At the ωB97M-V//ωB97X-D3(BJ) level, gaseous Cr(CO)4(CNMe)⁺ (quartet, cation of: tetracarbonyl(methyl isocyanide)chromium) (remark: a ground state's spin is unsure) shows a relative electronic energy of the doublet state (quartet = 0) of 0.07 eV.